Computed values

## antipolar o-HfO₂ (Pbca) with 6.25% Ca cation substitution compensated by 3.12% vacancies on the O sublattice, in-plane cell vectors of the polar phase's (111) plane scaled by +2% biaxial strain, own orientation of lowest energy, one special quasi-random Hf₃₀Ca₂O₆₂ cell
r2SCAN+rVV10 results
mean Bader charge on Ca atoms: 1.59 e
mean Bader charge on Hf atoms: 2.73 e
mean Bader charge on O atoms: -1.37 e